PET-OMat-S (machine-learned potential) run on hexagonal intermetallic ReNi₇ (space group P6̄m2) (remark: without LO-TO splitting) finished: highest Γ-point phonon frequency = 289 cm⁻¹
MACE-MPA-0 (machine-learned potential) run on monoclinic intermetallic La₄NiPdSn₈ (space group Cm) (remark: without LO-TO splitting) finished: highest Γ-point phonon frequency = 223 cm⁻¹
PET-OMAD-S (machine-learned potential) run on NbMoAlC (space group P-3m1) (remark: without LO-TO splitting) finished: highest Γ-point phonon frequency = 667 cm⁻¹
GFN1-xTB (tight binding) run on cubic intermetallic Rh₇Ag (space group Fm3̄m) (remark: without LO-TO splitting) finished: highest Γ-point phonon frequency = 220 cm⁻¹
DFT-HSE06 run on tetragonal barium silver copper antimonide BaAgCuSb₂ (space group P4/nmm) (remark: without LO-TO splitting) finished: highest Γ-point phonon frequency = 167 cm⁻¹
PET-OMat-S (machine-learned potential) run on tetragonal intermetallic HfTiRuFe (space group P4mm) (remark: without LO-TO splitting) finished: highest Γ-point phonon frequency = 306 cm⁻¹
DFT-PBEsol run on CaTaNbIr3 (space group I4/mmm) (remark: without LO-TO splitting) finished: highest Γ-point phonon frequency = 270 cm⁻¹
SevenNet-0 (machine-learned potential) run on tetragonal S₂SeTeZn₄ (space group P4/mmm) (remark: without LO-TO splitting) finished: highest Γ-point phonon frequency = 187 cm⁻¹
rVV10 run on W2TiO6 (space group P-6m2) (remark: without LO-TO splitting) finished: highest Γ-point phonon frequency = 714 cm⁻¹
PET-MAD-S 1.6 (machine-learned potential) run on orthorhombic BrClPb (space group Cmmm), cell parameters taken from CaBrCl (remark: without LO-TO splitting) finished: highest Γ-point phonon frequency = 288 cm⁻¹
PET-OMat-S (machine-learned potential) run on monoclinic Co₄GePd₄Si₃ (space group Pm) (remark: without LO-TO splitting) finished: highest Γ-point phonon frequency = 371 cm⁻¹
SevenNet-0 (machine-learned potential) run on orthorhombic ClF₃PdRb₂ (space group Amm2) (remark: without LO-TO splitting) finished: highest Γ-point phonon frequency = 503 cm⁻¹
SevenNet-0 (machine-learned potential) run on rhombohedral cadmium zinc selenide Cd₅Zn₂Se₇ (space group R3m) (remark: without LO-TO splitting) finished: highest Γ-point phonon frequency = 205 cm⁻¹
MACE-MPA-0 (machine-learned potential) run on orthorhombic As₄N₆O (space group Pnnm) (remark: without LO-TO splitting) finished: highest Γ-point phonon frequency = 927 cm⁻¹
PET-OMat-S (machine-learned potential) run on hexagonal niobium manganese gallium carbide NbMnGaC (space group P6̄m2) (remark: without LO-TO splitting) finished: highest Γ-point phonon frequency = 617 cm⁻¹
AM05 run on tetragonal intermetallic InTaNi₂ (space group P4/mmm) (remark: without LO-TO splitting) finished: highest Γ-point phonon frequency = 217 cm⁻¹